{"compound": "monoclinic Pd3AuIn", "space_group": "C2/c, #15", "method": "DFT (LDA)", "remark": "doubtful: it includes the strain energy of another functional's geometry", "ΔHf [eV atom⁻¹]": -0.34}
{"compound": "orthorhombic NbMoAs2", "space_group": "Imm2, #44", "system": "1/1 SL", "method": "PET-MAD-S 1.6 (machine-learned potential)", "ΔHf [eV atom⁻¹]": -0.52}
{"compound": "hexagonal V4InGaC2", "space_group": "P-6m2, #187", "system": "1/1 SL", "method": "SCAN", "remark": "doubtful: it includes the strain energy of another functional's geometry", "ΔHf [eV atom⁻¹]": -0.51}
{"compound": "Ir2SnGe", "space_group": "P-6m2", "system": "3 + 3 superlattice", "method": "DFT-PBEsol", "ΔHf [eV atom⁻¹]": -0.21}
{"compound": "orthorhombic CrZrTaC3", "space_group": "Imm2, #44", "method": "DFT-r2SCAN", "remark": "doubtful: it includes the strain energy of another functional's geometry", "ΔHf [eV atom⁻¹]": -0.52}
{"compound": "monoclinic CsKCAs2", "space_group": "C2/m, #12", "system": "4/4 SL", "method": "DFT (LDA)", "remark": "doubtful: it includes the strain energy of another functional's geometry", "ΔHf [eV atom⁻¹]": 0.11}
{"compound": "rhombohedral Nb2Cd3Ir3", "space_group": "R-3m, #166", "system": "2/2 SL", "method": "DFT-PBEsol", "ΔHf [eV atom⁻¹]": -0.11}
{"compound": "monoclinic WPt2Pd2", "space_group": "C2/m, #12", "method": "DFT-r2SCAN", "ΔHf [eV atom⁻¹]": -0.21}
{"compound": "trigonal ZrNiCuAl", "space_group": "P-3m1, #164", "method": "r2SCAN+rVV10", "ΔHf [eV atom⁻¹]": -0.52}
{"compound": "monoclinic La2NiPtCu4", "space_group": "Pc, #7", "system": "2/2 SL", "method": "DFT-r2SCAN", "ΔHf [eV atom⁻¹]": -0.37}
{"compound": "tetragonal CsKGa2Pb2", "space_group": "P4mm, #99", "method": "DFT-r2SCAN", "ΔHf [eV atom⁻¹]": -0.21}
{"compound": "tetragonal TaMoRh2", "space_group": "P4/mmm, #123", "system": "3/3 SL", "method": "SevenNet-l3i5 (machine-learned potential)", "ΔHf [eV atom⁻¹]": -0.29}
{"compound": "orthorhombic CoPdSi2", "space_group": "Pmn21, #31", "system": "2/2 SL", "method": "DFT-HSE06", "ΔHf [eV atom⁻¹]": -0.47}
{"compound": "CuAgSc2S4", "space_group": "I-4", "system": "1 + 1 superlattice", "method": "DFT-HSE06", "ΔHf [eV atom⁻¹]": -1.30}
{"compound": "orthorhombic HfZrTi2Ir2", "space_group": "Imm2, #44", "system": "1/1 SL", "method": "GAM", "ΔHf [eV atom⁻¹]": -0.64}
{"compound": "Sc2C", "space_group": "Fd-3m", "method": "DFT-PBEsol", "ΔHf [eV atom⁻¹]": -0.49}
{"compound": "UNiP2", "space_group": "P4/nmm", "method": "PET-OMat-S (machine-learned potential)", "ΔHf [eV atom⁻¹]": -0.82}
{"compound": "MgSnPAs", "space_group": "Cc", "method": "MS-B86bl", "remark": "doubtful: it includes the strain energy of another functional's geometry", "ΔHf [eV atom⁻¹]": -0.34}
{"compound": "monoclinic BiTaO4", "space_group": "P2/c, #13", "method": "DFT (LDA)", "remark": "doubtful: it includes the strain energy of another functional's geometry", "ΔHf [eV atom⁻¹]": -2.56}
{"compound": "BaSrFeRuO6", "space_group": "F-43m", "system": "1 + 1 superlattice", "method": "LAK", "remark": "not the ground state; doubtful: it includes the strain energy of another functional's geometry", "ΔHf [eV atom⁻¹]": -2.30}
{"compound": "orthorhombic MgZnSe2", "space_group": "Cmmm, #65", "system": "1/1 SL", "method": "DFT-r2SCAN", "ΔHf [eV atom⁻¹]": -1.10}
{"compound": "hexagonal BaSrNi2S6", "space_group": "P-6m2, #187", "system": "1/1 SL", "method": "DFT (LDA)", "remark": "doubtful: it includes the strain energy of another functional's geometry", "ΔHf [eV atom⁻¹]": -1.03}
{"compound": "hexagonal Sr4Pt2AuZn", "space_group": "P-6m2, #187", "method": "r2SCAN+SOC", "remark": "doubtful: it includes the strain energy of another functional's geometry", "ΔHf [eV atom⁻¹]": -0.63}
{"compound": "monoclinic PdPtNi2Ge2", "space_group": "P21/m, #11", "system": "2/2 SL", "method": "DFT-r2SCAN", "ΔHf [eV atom⁻¹]": -0.42}